Ba4Zn2AsPBi2 (Cm, monoclinic)
functional: DFT-PBE
mixing enthalpy with respect to Ima2 Ba2ZnAsBi and Ima2 Ba2ZnPBi: -0.220 meV per atom